DFT results

crystal  system  method  remark  result
amorphous Al2O3 film with W(110) top and bottom electrodes and 6.2 × 10¹⁴ cm⁻² of extra oxygen  Al atom (bonded to 5 O at 1.81 to 1.94 Å; 2.3 Å from the defect's centre; 3.4 Å into the amorphous Al2O3 from the electrode's outer plane) at an O vacancy (3.8 Å into the amorphous Al2O3 from the electrode's outer plane) in a stack  PBEsol ΔSCF on r2SCAN geometries  atoms' shifts narrowly missed their lab check; one small model of the interface; the stack has a lower, rebuilt form; includes a wider rearrangement of the stack; a lower structure may be missing; a final state screened by an electron from the metal, up to 1 eV under the poorly screened one; the frozen core made Al's shifts 12% off in test molecules  XPS binding-energy shift of Al 2p from the same atom's defect-free value 0.32 eV; Al 2p core-level shift in the initial-state approximation, with respect to the same atom in the absence of the defect 0.77 eV; Al 2p ΔBE, final-state part (with defect minus without, same atom) -0.45 eV
monoclinic HfO2(001) sandwiched between Ti3AlC(001) electrodes  Al atom (bonded to 11 Ti at 2.81 to 2.97 Å; 3.1 Å from the defect's centre; 4.1 Å into the electrode from the electrode's other outer plane) at a Ti vacancy (4.1 Å into the electrode from the electrode's outer plane) in a stack  PBEsol ΔSCF on r2SCAN geometries  atoms' shifts narrowly missed their lab check; one small model of the interface; the stack's own moments are left out; the frozen core made Al's shifts 12% off in test molecules  XPS binding-energy shift of Al 2p from the same atom's defect-free value -0.27 eV; Al 2p core-level shift in the initial-state approximation, with respect to the same atom in the absence of the defect -0.23 eV; Al 2p ΔBE, final-state part (with defect minus without, same atom) -0.04 eV
alpha-Al2O3  yttrium-chlorine pair (YAl–ClO), charge +1, atom: Al with 5 O at 1.78 to 2.01 Å and 1 Cl at 2.14 Å, 2.1 Å from the defect  r2SCAN ΔSCF  such values missed their lab check, which had only other elements  ΔBE(Al 2p) vs. defect-free bulk 0.38 eV; initial-state Al 2p binding-energy shift with respect to the pristine crystal 0.50 eV; screening contribution to the Al 2p binding-energy shift with respect to the pristine crystal -0.12 eV
amorphous Al2O3 on the (001) surface of bixbyite In2O3  Al atom (bonded to 4 O at 1.71 to 1.81 Å; 2.5 Å from the defect's centre; 0.7 Å into the amorphous Al2O3 from the interface) at an O vacancy (charge +2; 1.9 Å into the amorphous Al2O3 from the interface) in a stack  r2SCAN ΔSCF on HSE06 geometries  atoms' shifts narrowly missed their lab check; one small model of the interface; includes a wider rearrangement of the stack; the frozen core made Al's shifts 12% off in test molecules  Al 2p XPS peak shift toward higher binding energy from the average position inside the amorphous Al2O3 before the defect is introduced -0.48 eV
pseudomorphic Al0.25Ga0.75As/GaAs(001)  Al atom (bonded to 4 As at 2.44 to 2.47 Å; 3.2 Å from the defect's centre; 3.5 Å into the Al0.25Ga0.75As from the interface) at interstitial H (charge +1; 5.6 Å into the Al0.25Ga0.75As from the interface) in a stack  r2SCAN ΔSCF on HSE06 geometries  atoms' shifts narrowly missed their lab check; one small model of the interface; the alloy is an ordered stand-in; the frozen core made Al's shifts 12% off in test molecules  XPS binding-energy shift of Al 2p from the same atom's defect-free value 0.30 eV
(0001) Al0.25Ga0.75N capped with Al2O3  Al atom (bonded to 4 O at 1.74 to 1.85 Å; 3.3 Å from the defect's centre; 4.8 Å into the amorphous Al2O3 from the interface at the Ga face (0001) of Al0.25Ga0.75N) at interstitial H (charge +1; 4.9 Å into the amorphous Al2O3 from the interface at the N face (000-1) of Al0.25Ga0.75N) in a stack  HSE06 ΔSCF  atoms' shifts narrowly missed their lab check; one small model of the interface; the glass has partly ordered; the frozen core made Al's shifts 12% off in test molecules  XPS binding-energy shift of Al 2p from the same atom's defect-free value 0.39 eV
bilayer of a-Al2O3 on top of a-InGaZnO4  Al atom (bonded to 4 O at 1.74 to 2.15 Å and 1 S at 2.35 Å; bonded to the added S; 3.3 Å into the amorphous Al2O3 from the interface) at an O vacancy with added S (charge +2; 5.6 Å into the amorphous Al2O3 from the interface) in a stack  PBEsol ΔSCF on HSE06 geometries  atoms' shifts narrowly missed their lab check; one small model of the interface; includes a wider rearrangement of the stack; the frozen core made Al's shifts 12% off in test molecules  XPS binding-energy shift of Al 2p from the same atom's defect-free value 0.62 eV; Al 2p core-level shift in the initial-state approximation, with respect to the same atom in the absence of the defect 0.91 eV; Al 2p ΔBE, final-state part (with defect minus without, same atom) -0.29 eV
amorphous Al2O3 sandwiched between TaN(001) electrodes with 4.8 additional O atoms/nm²  Al atom (bonded to 5 O at 1.93 to 2.13 Å and 1 C at 1.94 Å; bonded to the added C; 4.0 Å into the amorphous Al2O3 from the electrode's outer plane) at C on O's site (2.1 Å into the amorphous Al2O3 from the electrode's outer plane) in a stack  PBEsol ΔSCF on r2SCAN geometries  atoms' shifts narrowly missed their lab check; one small model of the interface; the stack has a lower, rebuilt form; the frozen core made Al's shifts 12% off in test molecules  XPS binding-energy shift of Al 2p from the same atom's defect-free value -1.03 eV; Al 2p core-level shift in the initial-state approximation, with respect to the same atom in the absence of the defect -0.71 eV; Al 2p ΔBE, final-state part (with defect minus without, same atom) -0.32 eV
antiferrodistortive SrTiO3  fluorine-aluminum pair (FO–AlTi), charge 0, on the O site with 2 Ti at 1.96 Å and 4 Sr at 2.76 Å, atom: Al with 5 O at 1.85 to 1.91 Å and 1 F at 1.95 Å, part of the defect  HSE06 ΔSCF on r2SCAN geometries  such values missed their lab check, which had only other elements  Al 2p BE shift referenced to the aluminum-on-titanium defect with charge -1 0.23 eV
amorphous Al2O3 on amorphous InGa3Zn2O8  Al atom (bonded to 3 O at 1.74 to 1.77 Å and 1 N at 1.81 Å; bonded to the added N; 0.3 Å into the amorphous InGa3Zn2O8 from the interface) at an O vacancy with added NH (charge 0; 0.6 Å into the amorphous Al2O3 from the interface) in a stack  PBEsol ΔSCF on HSE06 geometries  atoms' shifts narrowly missed their lab check; one small model of the interface; includes a wider rearrangement of the stack; the frozen core made Al's shifts 12% off in test molecules  XPS binding-energy shift of Al 2p from the same atom's defect-free value -0.28 eV; Al 2p core-level shift in the initial-state approximation, with respect to the same atom in the absence of the defect -0.25 eV; Al 2p ΔBE, final-state part (with defect minus without, same atom) -0.03 eV
amorphous-Al2O3/β-Ga2O3(-201) stack  Al atom (bonded to 4 O at 1.78 to 1.91 Å and 1 Al at 2.75 Å; 1.8 Å from the defect's centre; 4.0 Å into the amorphous Al2O3 from the interface) at an O vacancy (charge 0; 2.6 Å into the amorphous Al2O3 from the interface) in a stack  r2SCAN ΔSCF on HSE06 geometries  atoms' shifts narrowly missed their lab check; one small model of the interface; the glass has partly ordered; the frozen core made Al's shifts 12% off in test molecules  Al 2p XPS peak shift toward higher binding energy from the average position inside the amorphous Al2O3 before the defect is introduced -0.58 eV
pseudomorphic Al0.25Ga0.75N/GaN(0001)  Al atom (bonded to 3 N at 1.88 to 1.90 Å; 1.9 Å from the defect's centre; 3.6 Å into the Al0.25Ga0.75N from the interface at the N face (000-1) of GaN) at an N vacancy (charge 0; spin moment 1 μB; 4.1 Å into the Al0.25Ga0.75N from the interface at the N face (000-1) of GaN) in a stack  r2SCAN ΔSCF on HSE06 geometries  atoms' shifts narrowly missed their lab check; one small model of the interface; the alloy is an ordered stand-in; the mean of any spin-split line; includes a move of the unpaired electrons, which photoemission may not show; the frozen core made Al's shifts 12% off in test molecules  XPS binding-energy shift of Al 2p from the same atom's defect-free value -0.01 eV